Calculated properties

When Y$_{2}$CoRu$_{3}$P$_{4}$ [C222] (+2% biaxial strain in the (001) plane, other dimensions held) is calculated with PBEsol, the density of states within about 0.2 eV of the Fermi energy is 0.560 states/eV per atom, the E$_{strained}$ − E$_{unstrained}$ is 14.74 meV/atom and the direction-averaged in-plane stress σ$_{ip}$ (positive for tension) is 7.408 GPa.

We ran r²SCAN on NbAl [Fd$\bar{3}$m] and found that its density of states within about 0.2 eV of the Fermi energy is 0.691 states/eV per atom and its average electron speed at the Fermi level is 4.197 10⁵ m/s.

We ran PBEsol on PtRhCuAl$_{3}$ [Pmm2] (on the lattice of PtAgCuAl3) and found that its density of states within about 0.2 eV of the Fermi energy is 0.480 states/eV per atom, its Drude plasma energy ħω_p averaged over directions is 4.828 eV and its ρ × λ (directional average) is 12.49 10⁻¹⁶ Ω m².

We ran mBEEF on Pb$_{2}$CuAuO$_{4}$ [P4/mmm] and found that its density of states within about 0.2 eV of the Fermi energy is 0.449 states/eV per atom.

When 2H-tantalum disulfide (-1.5% uniaxial strain along [1-100]) is calculated with rev-vdW-DF2, the density of states within about 0.2 eV of the Fermi energy is 0.771 states/eV per atom, the E$_{strained}$ − E$_{unstrained}$ is 2.357 meV/atom and the σ$_{uniaxial}$ (tensile > 0) is -2.749 GPa.

When MgVN$_{2}$ [R$\bar{3}$m] is calculated with BLYP, the density of states within about 0.2 eV of the Fermi energy is 0.672 states/eV per atom and the average electron speed at the Fermi level is 2.559 10⁵ m/s.

When WPt$_{3}$ [Pm$\bar{3}$m] is calculated with r2SCAN+SOC, the density of states within about 0.2 eV of the Fermi energy is 1.335 states/eV per atom.

We ran HSE06 on Cu$_{3}$C [P6$_{3}$22] and found that its density of states within about 0.2 eV of the Fermi energy is 0.426 states/eV per atom, its elastic stiffness c11 is 112.2 GPa, its elastic stiffness c12 is 95.02 GPa, its elastic stiffness c13 is 67.39 GPa, its elastic stiffness c33 is 119.2 GPa and its elastic stiffness c44 is -28.75 GPa.

We ran HSE06 on Mg$_{3}$Ga [Pm$\bar{3}$m] and found that its density of states within about 0.2 eV of the Fermi energy is 0.322 states/eV per atom and its average electron speed at the Fermi level is 12.07 10⁵ m/s.

We ran optB88-vdW on SrAg$_{2}$InGe [Imm2] and found that its density of states within about 0.2 eV of the Fermi energy is 0.400 states/eV per atom.

When ordered In$_{0.5}$GaAl$_{0.5}$NAs [Pm] (at 6 GPa) is calculated with r2SCAN+SOC, the density of states within about 0.2 eV of the Fermi energy is 0.115 states/eV per atom.

When ZrAuAl$_{2}$ [P4/mmm] (on the lattice of ZrAuGa2) is calculated with HSE06, the density of states within about 0.2 eV of the Fermi energy is 0.325 states/eV per atom and the average electron speed at the Fermi level is 7.176 10⁵ m/s.